Calculated properties

AlIn2NSb2 in P3m1, at p = 2 GPa by LDA → average volume per atom 24.2 Å3/atom